rev-vdW-DF2 predicts that the reaction CH2C(O)CHCC* → CCCHCO* + CH2* on Co(0001) (remark: this method missed its lab check) has an E_a from the adsorbed reactant of 0.65 eV.

RPBE//rev-vdW-DF2 gives N2H4(ads) → 2 NH2(ads) on Mo(110) with 10.7 preadsorbed O atoms per nm² (1.12 nm² of surface per periodic cell) (remark: the layer has a lower arrangement that the search missed) an E_a from the adsorbed reactant of 0.89 eV, a reverse barrier height, E_b,rev, from products at infinite separation on the surface of 3.10 eV and a ΔE_TS relative to the clean surface (gas-phase reference for both) of 0.59 eV.